First-principles data

Task: estimate the DFT (r2SCAN) result for AlCdGaSe$_3$Te (P1, #1).
Answer: crystal density 4.883 g cm⁻³, mean nearest-neighbour (NN) spacing 2.476 Å, cell length a 5.891 Å, lattice constant b 5.980 Å, c-axis lattice parameter 6.849 Å and Ga-site bond length averaged over the 4 nearest neighbours 2.477 Å

Q: What does DFT (PBEsol) give for InMoTi$_2$ (P4/mmm, #123)?
A: The electrical resistivity at 300 K is 34.1 μΩ cm.